Computed values

the gas-phase dissociation TiCl3 → TiCl2 + Cl | B2GP-PLYP-D3(BJ)//ωB97X-D3(BJ) (remark: not checked against measurements) | bond dissociation energy at 0 K 4.47 eV
unimolecular gas-phase decomposition of Se(CF$_{3}$)Cl to SeCl + CF$_{3}$ | ωB97M-V//ωB97X-D3(BJ) (remark: not checked against measurements) | bond dissociation energy at 0 K 2.54 eV
the gas-phase dissociation CoS → Co + S | r2SCAN-D4//ωB97X-D3(BJ) (remark: not checked against measurements) | bond dissociation energy at 0 K 3.95 eV
the gas-phase dissociation GeF2Cl → GeFCl + F | r2SCAN-D4//ωB97X-D3(BJ) (remark: not checked against measurements) | bond dissociation energy at 0 K 3.22 eV
the gas-phase dissociation BMe(PH3) → B(PH3) + CH3 | B2GP-PLYP-D3(BJ)//ωB97X-D3(BJ) (remark: not checked against measurements; a ground state's spin is unsure) | bond dissociation energy at 0 K 3.68 eV
gas-phase dissociation HNEtMe → NHEt + CH3, parent molecule: ethylmethylamine | CCSD(T)//ωB97X-D3(BJ) (remark: not checked against measurements) | bond dissociation energy at 0 K 3.41 eV
gas-phase dissociation SnMe3(CH2SiMe3) → SnMe2(CH2SiMe3) + CH3 | ωB97M-V//ωB97X-D3(BJ) (remark: not checked against measurements) | bond dissociation energy at 0 K 2.99 eV
gas-phase dissociation SnCl2(SMe2) → SnCl(SMe2) + Cl | r2SCAN-D4//ωB97X-D3(BJ) (remark: not checked against measurements) | bond dissociation energy at 0 K 4.04 eV